Al4NiPt4Ru3 (Cm), neutral aluminum vacancy (next to 3 Al, 4 Pt and 3 Ru), 36-atom cell, chemical potentials of the pure elements by AM05 (remark: doubtful: it includes the strain energy of another functional's geometry) => energy of formation 1.33 eV
Al3As4In3P2 (C222), neutral arsenic-on-aluminum antisite (next to 4 As), 24-atom cell, chemical potentials of the pure elements by PBEsol => energy of formation 2.32 eV
Al3As2Sb (P1), neutral Al vacancy (site 3 of 6), 24-atom cell, from the pure elements by r2SCAN (remark: doubtful) => energy of formation 3.65 eV
Cd4S3Se (P-4m2), neutral Se vacancy, 32-atom cell, from the pure elements by LDA => energy of formation 2.65 eV
Pb6Se3Sn2Te5 (Amm2), neutral selenium-on-lead antisite (next to 5 Se and 1 Te), 32-atom cell, chemical potentials of the pure elements by PBEsol => energy of formation 2.21 eV
HfMg3Zr12 (P4/mmm), neutral hafnium-on-magnesium antisite (site 2 of 2), 32-atom cell, chemical potentials of the pure elements by r2SCAN => energy of formation 0.28 eV
CoSb2Ti6 (P-62m), neutral antimony-on-titanium antisite (14-fold site), 27-atom cell, chemical potentials of the pure elements by MS1 (remark: doubtful: it includes the strain energy of another functional's geometry) => energy of formation 0.54 eV
Ca3Cu7Ga2 (C2/m), neutral copper vacancy (7-fold site), 36-atom cell, chemical potentials of the pure elements by HSE06 (remark: doubtful: it includes the strain energy of another functional's geometry) => energy of formation 0.80 eV